Calculated properties

At the BLYP level, Ba3Ag2 (R-3) shows a density of electronic states g(E) within roughly 0.4 eV on either side of the Fermi level of 0.904 states/eV per atom.
At the LDA level, AgCu2PSe4 (100) (I-42m, No. 121) (14.3 Å thick layer) shows a calculated direct band gap of 0.828 eV.
At the LDA level, a sheet of TiSnPtS6 (Cm) (1 layer) shows an ionization potential of 6.33 eV.
At the PBEsol level, a thin (100)-oriented layer of potassium cuprate(III) (KCuO2) (~9 Å thick, outermost K replaced by Cs) shows an ionization potential of 3.31 eV.
At the HISS level, AgIn (100) (P2_1/m, No. 11) (9.7 Å thick layer) (remark: doubtful: it includes the strain energy of another functional's geometry) shows a γ_surf of 0.52 J m⁻².
According to HISS, GaAl2AsSb2 (100) (I-4m2, No. 119) (4.2 Å thick layer) (remark: doubtful: it includes the strain energy of another functional's geometry) has a γ_surf of 0.57 J m⁻².
At the PBEsol level, the (110) surface of MgRhNiIn (F-43m) (6.6 Å film) shows a work function φ of 4.35 eV.
At the r2SCAN+D3(BJ)-ATM level, the (11-20) surface of FrOsF6 (R-3) (4.0 Å film) shows a net magnetic moment μ of 0.38 μ_B/atom.
According to r2SCAN, a neutral Si vacancy (site 1 of 5) in SnSi5CGe5 (Pmm2) (48-atom cell) has a density of electronic states g(E) within roughly 0.4 eV on either side of the Fermi level of 0.192 states/eV per atom.
At the r2SCAN level, the neutral point defect V_Zr in ZrTa2AlC2 (P6_3/mmc, No. 194) (48-atom supercell, referenced to the pure elements) shows an E_f of 5.68 eV.
According to HSE06, the point defect Se_P (site 4 of 5) in Nb8AsP7 (Amm2, No. 38) (on 1 of 14 sublattice sites) has a density of electronic states g(E) within roughly 0.4 eV on either side of the Fermi level of 0.231 states/eV per atom.
According to PBEsol, the point defect W_Mo in Na2CrMoO4 (P2/m, No. 10) (on 1 of 4 sublattice sites) (remark: doubtful: the cell isn't fully relaxed) has a density of electronic states g(E) within roughly 0.4 eV on either side of the Fermi level of 0.126 states/eV per atom, a spin polarization around the Fermi energy of 17.87 %, a net μ_spin per cell of 12 μB and a largest single-site spin moment (m_max) of 2.449 μB.
According to LDA, ZrNb2Ti3Ge2Si (Amm2) (remark: doubtful: it includes the strain energy of another functional's geometry) has a formation enthalpy of -0.73 eV/atom.
According to vdW-DF3-opt2, Ga4NP2As (P3m1) has a density of electronic states g(E) within roughly 0.4 eV on either side of the Fermi level of 0.065 states/eV per atom.
According to PBEsol, a neutral Cd-on-Sn antisite in PbCdSnS3 (P3m1) (24-atom cell, from the pure elements) has an E_f of -0.12 eV.
At the r2SCAN+rVV10 level, a (110) slab of beryllium hydride (BeH2) (I-42d, No. 122) (11.1 Å thick layer) shows a calculated band gap Eg of 4.47 eV.